W-Mo compound W2Mo (C2/m), (100) facet, film 9.5 angstroms in thickness / DFT (r2SCAN) / density of states within about 0.2 eV of the Fermi energy 0.969 states/eV per atom
RbLiS (rubidium lithium sulfide) (P4/nmm) / HSE06@PBE / calculated VBM–CBM gap 3.99 eV
HfVO4 (hafnium vanadium oxide) (P2_1), (100) facet, film 9.6 angstroms in thickness / PET-OMat-S (machine-learned potential) / specific surface energy 1.20 J m⁻²
HfPtSi (hafnium platinum silicide) (F-43m), (110) facet, film 6.5 angstroms in thickness / PW91 (remark: doubtful: it includes the strain energy of another functional's geometry) / specific surface energy 2.19 J m⁻²
tantalum(V) oxide(010) (Pmmn), film 19.5 angstroms in thickness / DFT (PBE) / specific surface energy 0.67 J m⁻²
molybdenum(IV) sulfide, atomically thin sheet / hybrid DFT (HSE06) / valence band maximum below the vacuum level 6.41 eV
Hf3TiO8 (hafnium titanium oxide) (Immm), (010) facet, film 10.0 angstroms in thickness / HSEsol / CBM depth below vacuum 4.64 eV
WMoSi4 (tungsten molybdenum silicide) (P4/mmm) / DFT (PBE) (remark: doubtful: it includes the strain energy of another functional's geometry) / formation energy -0.42 eV per atom
Pt6SiGe2 (P-6) / DFT (PBE) (remark: doubtful: the cell and its end members may not have kept one structure) / ΔE_mix vs. P-62m Pt2Ge and P-62m Pt2Si 3.949 meV atom⁻¹
ZrPtSe4, sheet / HSE06@PBE / calculated VBM–CBM gap 0.69 eV
InGa3Al2N6 (indium gallium aluminum nitride) (P3m1), cadmium on the aluminum site (site 2 of 2), sublattice concentration 1/6 / DFT (r2SCAN) (remark: doubtful: the moment doesn't fit the electron count, so bands are partly filled on this k-mesh) / total spin moment m_s of the cell 0.747 Bohr magnetons / largest atomic spin magnetic moment 0.175 Bohr magnetons
ZrTiS2Se2 (Pm), arsenic on the sulfur site (next to 1 Ti and 2 Zr), sublattice concentration 1/8 / r2SCAN+D3(BJ) / lattice parameter a 5.861 Å / lattice parameter b 3.608 Å / c lattice constant 6.257 Å / average of the 3 shortest interatomic distances from the doping site 2.605 Å / atomic volume change ΔΩ/Ω_0 -0.965 %